| Formula | Symmetry | Functional | Calculated direct band gap [eV] |
|---|---|---|---|
| Ba2MgGa2As4 | C2/m | r²SCAN+rVV10 | 0.49 |